First-principles data

We ran r2SCAN on La₂Ni₃Rh in R3̄m and found that its formation enthalpy is -0.41 eV/atom.

We ran r2SCAN on TiTa₄B₆ in Cmmm and found that its formation enthalpy is -0.94 eV/atom.

When Sr2Pd3PtIn4 in P-4m2 is calculated with r2SCAN, the formation enthalpy is -0.71 eV/atom.

When Pd₁₂AlBi₃ in P4/mmm is calculated with r2SCAN, the formation enthalpy is -0.33 eV/atom.

When C7H14ClNS2Sn in P-1 is calculated with r2SCAN+rVV10, the formation enthalpy is -0.18 eV/atom.

We ran r2SCAN on AgAuNb₂Se₄ in P3̄m1 and found that its formation enthalpy is -0.69 eV/atom.

When MnRh6Al5 in Cmmm is calculated with r2SCAN, the formation enthalpy is -1.08 eV/atom.

We ran r2SCAN on Sc₂TaRu₃ in Cmmm and found that its formation enthalpy is -0.68 eV/atom.

We ran r2SCAN+rVV10 on CaBi₂Cu₂O₄Te₂ in I4/mmm and found that its formation enthalpy is -1.23 eV/atom.

We ran r2SCAN on Sc₃NiAl₃Sn₂ in P6̄2m and found that its formation enthalpy is -0.62 eV/atom.

We ran r2SCAN+rVV10 on C₃₆H₃₄N₄O₄ in P1̄ and found that its formation enthalpy is -0.13 eV/atom.

We ran r2SCAN on ZrCo6Zn6 in Immm and found that its formation enthalpy is -0.12 eV/atom.

When Ti₄NbN in C2/c is calculated with r2SCAN, the formation enthalpy is -0.67 eV/atom.

We ran r2SCAN on Fe2Pd3Ag in P4/mmm and found that its formation enthalpy is -0.11 eV/atom.

We ran r2SCAN on YMgInSn in Pmmm and found that its formation enthalpy is -0.52 eV/atom.

We ran r2SCAN on SrPt₃In₃ in P6₃/m and found that its formation enthalpy is -0.67 eV/atom.

We ran r2SCAN+rVV10 on Tl₃CmBr₆ in P2₁/c and found that its formation enthalpy is -1.38 eV/atom.

When Fr₂KAuF₆ in Fm3̄m is calculated with r2SCAN, the formation enthalpy is -2.28 eV/atom.

When VW₂Mo in Fm3̄m is calculated with r2SCAN, the formation enthalpy is -0.09 eV/atom.

We ran r2SCAN+rVV10 on RbBaPS₄ in Pnma and found that its formation enthalpy is -1.43 eV/atom.

When AcCo₂PaO₆ in R3̄ is calculated with r2SCAN+U, the formation enthalpy is -2.78 eV/atom.

We ran r2SCAN+rVV10 on Ce₂SiBr₂ in R3̄m and found that its formation enthalpy is -1.51 eV/atom.

When Mg6Ga10Al in P-31m is calculated with r2SCAN, the formation enthalpy is 0.00 eV/atom.

We ran r2SCAN on Y₄Ag₃Ga in R3̄m and found that its formation enthalpy is -0.42 eV/atom.

When orthorhombic Ni₉S₈ is calculated with r2SCAN, the formation enthalpy is -0.45 eV/atom.

We ran r2SCAN on Hf2FeNiBi2 in I-42d and found that its formation enthalpy is -0.23 eV/atom.

We ran r2SCAN on V₄Ru₄Pt₅ in I4/m and found that its formation enthalpy is -0.35 eV/atom.

We ran r2SCAN on YMgZn11 in C2/m and found that its formation enthalpy is -0.19 eV/atom.

We ran r2SCAN+rVV10 on Fr₃H₂F in Immm and found that its formation enthalpy is -1.09 eV/atom.

When Y2CoIrSi4 in Amm2 is calculated with r2SCAN, the formation enthalpy is -0.87 eV/atom.

We ran r2SCAN on LaSc₂Fe₉ in R3̄m and found that its formation enthalpy is -0.02 eV/atom.

When Tl₃TmSb₂Se₆ in C2/m is calculated with r2SCAN+rVV10, the formation enthalpy is -0.79 eV/atom.